With r²SCAN+rVV10, we obtain for tetragonal thorium germanate (#88) an energy of formation of -3.08 eV per atom.

With HSE06, we obtain for hexagonal cadmium telluride (#181) a calculated band gap of 0.92 eV. In the lab, CdTe (sphalerite, F-43m) shows a band gap of 1.5 eV (at Γ).